Calculated properties

Rh1 V1 in Cmcm | HSE06 hybrid DFT | Θ_D (elastic) 512.4 K
Ga1 In1 N5 Sc3 in Imm2 | DFT (PBEsol) | Θ_D (elastic) 664.7 K
Al3 As2 Sb1 in Imm2 | MACE-MPA-0+D3(BJ) (machine-learned potential) | Θ_D (elastic) 321.9 K
ordered InP₀.₅Sb₀.₅ in Cm | PET-OMAD-S (machine-learned potential) | Θ_D (elastic) 221.7 K